Computed values

## IrSbSe in #31
DFT (PBEsol) results
remark: without LO-TO splitting
highest phonon wavenumber at q = 0 (without LO–TO splitting): 250 cm⁻¹

## GaCl$_3$ in #2
r2SCAN+D3(BJ) results
remark: without LO-TO splitting
highest phonon wavenumber at q = 0 (without LO–TO splitting): 451 cm⁻¹